Simulation summary

When Cu₆TaVS₈ [P4̄m2] is calculated with r2SCAN meta-GGA, the rms displacement at 298 K (S, c) is 0.097 Å and the rms displacement at 298 K (S, perpendicular to c) is 0.097 Å.

When CsCdAsO₄ [P2₁/m] is calculated with r2SCAN meta-GGA, the rms displacement at 298 K (As, a) is 0.094 Å, the rms displacement at 298 K (As, b) is 0.119 Å, the rms displacement at 298 K (As, c) is 0.108 Å, the rms displacement at 298 K (O, a) is 0.123 Å, the rms displacement at 298 K (O, b) is 0.146 Å and the rms displacement at 298 K (O, c) is 0.138 Å.

When Ba₂Si₅N₈ [Pmn2₁] is calculated with r2SCAN meta-GGA, the rms displacement at 298 K (Ba, a) is 0.072 Å, the rms displacement at 298 K (Ba, b) is 0.073 Å, the rms displacement at 298 K (Ba, c) is 0.076 Å, the rms displacement at 298 K (Si, a) is 0.052 Å, the rms displacement at 298 K (Si, b) is 0.053 Å and the rms displacement at 298 K (Si, c) is 0.053 Å.

When AgMg₂InSe₄ [I4̄2m] is calculated with r²SCAN+rVV10, the rms displacement at 298 K (Se, c) is 0.129 Å and the rms displacement at 298 K (Se, perpendicular to c) is 0.125 Å.

When FeSO4 [Pnma] is calculated with r²SCAN+U, the rms displacement at 298 K (O, a) is 0.101 Å, the rms displacement at 298 K (O, b) is 0.098 Å and the rms displacement at 298 K (O, c) is 0.101 Å.

We ran r2SCAN meta-GGA on CaTcO₃ [Pnma] and found that its rms displacement at 298 K (O, a) is 0.077 Å, its rms displacement at 298 K (O, b) is 0.079 Å and its rms displacement at 298 K (O, c) is 0.077 Å.

We ran r2SCAN meta-GGA on SrBiCuS₃ [P2₁/m] and found that its rms displacement at 298 K (Sr, a) is 0.108 Å, its rms displacement at 298 K (Sr, b) is 0.091 Å, its rms displacement at 298 K (Sr, c) is 0.114 Å, its rms displacement at 298 K (Bi, a) is 0.108 Å, its rms displacement at 298 K (Bi, b) is 0.097 Å and its rms displacement at 298 K (Bi, c) is 0.114 Å.

When Nd3MnGaS7 [P63] is calculated with r2SCAN meta-GGA, the rms displacement at 298 K (S, c) is 0.093 Å and the rms displacement at 298 K (S, perpendicular to c) is 0.091 Å.

When LaRu2Al2B [P4/mmm] is calculated with r2SCAN meta-GGA, the rms displacement at 298 K (La, c) is 0.075 Å, the rms displacement at 298 K (La, perpendicular to c) is 0.075 Å, the rms displacement at 298 K (Ru, c) is 0.071 Å, the rms displacement at 298 K (Ru, perpendicular to c) is 0.052 Å, the rms displacement at 298 K (Al, c) is 0.070 Å and the rms displacement at 298 K (Al, perpendicular to c) is 0.074 Å.

When Na₂PdSe₂ [Cmc2₁] is calculated with r2SCAN meta-GGA, the rms displacement at 298 K (Na, a) is 0.159 Å, the rms displacement at 298 K (Na, b) is 0.142 Å, the rms displacement at 298 K (Na, c) is 0.166 Å, the rms displacement at 298 K (Pd, a) is 0.088 Å, the rms displacement at 298 K (Pd, b) is 0.110 Å and the rms displacement at 298 K (Pd, c) is 0.106 Å.

We ran r²SCAN+U on SrMn2(PO4)2 [R-3] and found that its rms displacement at 298 K (Sr, c) is 0.097 Å, its rms displacement at 298 K (Sr, perpendicular to c) is 0.124 Å, its rms displacement at 298 K (Mn, c) is 0.105 Å, its rms displacement at 298 K (Mn, perpendicular to c) is 0.079 Å, its rms displacement at 298 K (P, c) is 0.081 Å and its rms displacement at 298 K (P, perpendicular to c) is 0.068 Å.

We ran r²SCAN+U on Bi2FeAlO6 [R3] and found that its rms displacement at 298 K (O, c) is 0.083 Å and its rms displacement at 298 K (O, perpendicular to c) is 0.086 Å.

We ran r²SCAN+rVV10 on Ba₃OS₂ [P3̄m1] and found that its rms displacement at 298 K (Ba, c) is 0.100 Å, its rms displacement at 298 K (Ba, perpendicular to c) is 0.109 Å, its rms displacement at 298 K (O, c) is 0.140 Å, its rms displacement at 298 K (O, perpendicular to c) is 0.157 Å, its rms displacement at 298 K (S, c) is 0.104 Å and its rms displacement at 298 K (S, perpendicular to c) is 0.105 Å.

We ran r²SCAN+U on NiV2Te2O10 [P-1] and found that its rms displacement at 298 K (Te, a) is 0.073 Å, its rms displacement at 298 K (Te, b) is 0.070 Å, its rms displacement at 298 K (Te, c) is 0.073 Å, its rms displacement at 298 K (O, a) is 0.090 Å, its rms displacement at 298 K (O, b) is 0.083 Å and its rms displacement at 298 K (O, c) is 0.086 Å.

When NiFe2(PO4)2 [P21/c] is calculated with r²SCAN+U, the rms displacement at 298 K (Ni, a) is 0.082 Å, the rms displacement at 298 K (Ni, b) is 0.067 Å, the rms displacement at 298 K (Ni, c) is 0.076 Å, the rms displacement at 298 K (Fe, a) is 0.074 Å, the rms displacement at 298 K (Fe, b) is 0.081 Å and the rms displacement at 298 K (Fe, c) is 0.078 Å.

We ran r2SCAN meta-GGA on Sr₃CaCu₂O₆ [Cm] and found that its rms displacement at 298 K (Cu, a) is 0.064 Å, its rms displacement at 298 K (Cu, b) is 0.061 Å, its rms displacement at 298 K (Cu, c) is 0.082 Å, its rms displacement at 298 K (O, a) is 0.076 Å, its rms displacement at 298 K (O, b) is 0.079 Å and its rms displacement at 298 K (O, c) is 0.097 Å.